Calculated properties

| compound | space group | theory | calculated fundamental gap from G0W0 without electron–hole interaction [eV] |
|---|---|---|---|
| AgInTe2 | I-42d | G0W0 from r2SCAN, before the exciton | 0.96 |
| Ga(NH3)3F3 | P21/c | G0W0 from r2SCAN, before the exciton | 9.07 |
| Na₂BSO₄F₃ | P1̄ | G0W0 from r2SCAN, before the exciton | 10.57 |
| InAl2N3 | Cmc21 | G0W0 from r2SCAN, before the exciton | 3.91 |
| orthorhombic Sr2Si | Pnma | G0W0 from r2SCAN, before the exciton | 0.93 |
| zinc telluride ZnTe | F4̄3m | G0W0 from r2SCAN, before the exciton | 2.65 |
| beta-Ga₂O₃ | - | G0W0 from r2SCAN, before the exciton | 4.85 |
| InS | Pnnm | G0W0 from r2SCAN, before the exciton | 2.36 |